{"formula": "Al(C2H5)2Cl* → Al(C2H5)Cl* + C2H5* on Al-terminated Ni2Al3(10-11)", "xc": "rev-vdW-DF2", "TS Al···C distance (bond cleavage) [Å]": 2.62, "magnitude of the imaginary frequency at the transition state in the rigid-slab approximation [cm⁻¹]": 63, "q_Bader(ads) at the TS [e]": -1.31, "ZPE difference between transition state and initial state [eV]": 0.01}
{"formula": "the reaction Al(CH3CH(CH2)CH3)Br2* → AlBr2* + CH3CH(CH2)CH3* on Al-terminated D023-ZrAl3(110)", "xc": "rev-vdW-DF2", "TS Al···C distance (bond cleavage) [Å]": 2.14, "magnitude of the imaginary frequency at the transition state in the rigid-slab approximation [cm⁻¹]": 21, "q_Bader(ads) at the TS [e]": -1.18, "ZPE difference between transition state and initial state [eV]": -0.03}